Calculated properties

Mg2Zn3O5 (space group Imm2, #44), -4.5% biaxial strain in the (001) plane, other dimensions held
functional: rigid-ion Morse (force field)
E(ε) − E(0): 49.12 meV atom⁻¹
mean in-plane stress σ∥ (positive = tensile): -16.39 GPa

C14H4S12 (space group P-1, #2), -1.2% biaxial strain in the (010) plane
functional: r²SCAN+D3(BJ)
E(ε) − E(0): 0.652 meV atom⁻¹
mean in-plane stress σ∥ (positive = tensile): -0.297 GPa
mh* (harmonic average over directions): 1.597 m₀

Ru2Ge3 (space group R-3c, #167), -0.5% biaxial strain in the (10-10) plane
functional: DFT (r2SCAN)
E(ε) − E(0): 0.818 meV atom⁻¹
mean in-plane stress σ∥ (positive = tensile): -1.315 GPa

Co6AlGa (space group P4/mmm, #123), +1.5% biaxial strain in the (110) plane, other dimensions held
functional: DFT-PBEsol
remark: doubtful
E(ε) − E(0): 6.613 meV atom⁻¹

Sn2Ge5Se7 (space group R-3m, #166), +1.5% biaxial strain in the (0001) plane
functional: MACE-MPA-0 (machine-learned potential)
E(ε) − E(0): 2.248 meV atom⁻¹
mean in-plane stress σ∥ (positive = tensile): 0.992 GPa

Hf2SnSSe5 (space group P3m1, #156), +2% biaxial strain in the (0001) plane
functional: PET-OMAD-S+D3(BJ) (machine-learned potential)
E(ε) − E(0): 7.313 meV atom⁻¹
mean in-plane stress σ∥ (positive = tensile): 2.512 GPa

WAl8 (space group I4/mmm), +2% biaxial strain in the (001) plane
functional: EAM (force field)
remark: doubtful: it relaxed to a cell whose proportions differ from the given one's by over 8%
E(ε) − E(0): 3.398 meV atom⁻¹
mean in-plane stress σ∥ (positive = tensile): 1.494 GPa

SrFeN2 (space group Cmce, #64), +2.25% biaxial strain in the (100) plane
functional: PET-MAD-S 1.6 (machine-learned potential)
E(ε) − E(0): 9.678 meV atom⁻¹
mean in-plane stress σ∥ (positive = tensile): 4.691 GPa

Ba3SrCu4O8 (space group Cm, #8), +2% biaxial strain in the (010) plane
functional: DFT (r2SCAN)
remark: doubtful
E(ε) − E(0): 6.302 meV atom⁻¹

Sr8AuN4 (space group R-3m, #166), +1.2% shear strain between [11-20] and [0001]
functional: MACE-MPA-0 (machine-learned potential)
E(ε) − E(0): 0.138 meV atom⁻¹
σ_shear: 0.127 GPa

Co4Ni (space group Immm, #71), -2% biaxial strain in the (100) plane
functional: EAM (force field)
E(ε) − E(0): 9.062 meV atom⁻¹
mean in-plane stress σ∥ (positive = tensile): -5.787 GPa

Pb5CdSeTe5 (space group P3m1), -2.4% biaxial strain in the (0001) plane
functional: PET-OMAD-S (machine-learned potential)
E(ε) − E(0): 5.511 meV atom⁻¹
mean in-plane stress σ∥ (positive = tensile): -1.232 GPa

In2Al2BP5 (space group Cm), +2.4% biaxial strain in the (010) plane
functional: DFT (r2SCAN)
E(ε) − E(0): 13.75 meV atom⁻¹
mean in-plane stress σ∥ (positive = tensile): 4.475 GPa

Na3GaI4 (space group I4/mmm, #139), -1.5% uniaxial strain along [110]
functional: AM05
E(ε) − E(0): 0.441 meV atom⁻¹
uniaxial stress (tension positive): -0.276 GPa

hcp Mg (space group P63/mmc), +3% biaxial strain in the (0001) plane
functional: DFT-PBEsol
remark: doubtful: the k-mesh, or the interpolation on it, may be too coarse
E(ε) − E(0): 8.099 meV atom⁻¹
mean in-plane stress σ∥ (positive = tensile): 2.264 GPa

chalcopyrite zinc silicon arsenide (space group I-42d, #122), +3.6% uniaxial strain along [001], other dimensions held
functional: PET-MAD-S 1.6 (machine-learned potential)
E(ε) − E(0): 9.052 meV atom⁻¹
uniaxial stress (tension positive): 3.698 GPa

Pt2Al3 (space group P-3m1, #164), -2.4% uniaxial strain along [0001]
functional: DFT (r2SCAN)
remark: doubtful
E(ε) − E(0): 8.449 meV atom⁻¹

hexagonal lithium antimonide, +1.2% biaxial strain in the (0001) plane
functional: DFT-PBEsol
E(ε) − E(0): 1.271 meV atom⁻¹
mean in-plane stress σ∥ (positive = tensile): 1.050 GPa

SnSi4 (space group I-4m2, #119), +2% biaxial strain in the (001) plane, other dimensions held
functional: DFT-PBEsol
E(ε) − E(0): 9.838 meV atom⁻¹
mean in-plane stress σ∥ (positive = tensile): 3.353 GPa

TaMoC2 (space group P-6m2, #187), +4.5% shear strain between [0001] and [11-20]
functional: PET-OMat-S (machine-learned potential)
E(ε) − E(0): 11.25 meV atom⁻¹
σ_shear: 7.218 GPa

Cs2CoSeSF (space group Cm), +1% uniaxial strain along [11-20]
functional: r²SCAN+rVV10
E(ε) − E(0): 0.517 meV atom⁻¹
uniaxial stress (tension positive): 0.729 GPa

ZrPd6Ga (space group Amm2, #38), +1% biaxial strain in the (001) plane
functional: PET-OMAD-S (machine-learned potential)
E(ε) − E(0): 2.842 meV atom⁻¹
mean in-plane stress σ∥ (positive = tensile): 2.992 GPa

ZrPtSi (space group Pnma, #62), +2.4% uniaxial strain along [100]
functional: MACE-MPA-0 (machine-learned potential)
E(ε) − E(0): 5.565 meV atom⁻¹
uniaxial stress (tension positive): 4.417 GPa

HfTa2C (space group Cmmm, #65), +1% uniaxial strain along [100]
functional: PET-MAD-S 1.6 (machine-learned potential)
E(ε) − E(0): 1.206 meV atom⁻¹
uniaxial stress (tension positive): 2.478 GPa